At the transition-state theory on ωB97M-V//r2SCAN+rVV10 level, the reaction O-HfCl3* + H2 → O-HfHCl2* + HCl (co-reactant's ligand exchange; following O-H* + HfCl4 → O-HfCl3* + HCl; the grafted Hf is bonded to one O and one OH of the surface) on hydroxylated α-cristobalite SiO2(101) with 4.9 single silanols per nm² (1.63 nm² cell) (remark: r2SCAN+rVV10 missed its lab check on barriers; the products lie above the transition state) shows a log10 of the rate of crossing the barrier in s⁻¹ (from the gas at 1 Torr, per free site, 100 °C) of -20.8, a log10 of the rate of crossing the barrier in s⁻¹ (from the gas at 1 Torr, per free site, 200 °C) of -15.7, a log10 of the rate of crossing the barrier in s⁻¹ (from the gas at 1 Torr, per free site, 300 °C) of -12.4 and a log10 of the rate of crossing the barrier in s⁻¹ (from the gas at 1 Torr, per free site, 400 °C) of -10.1.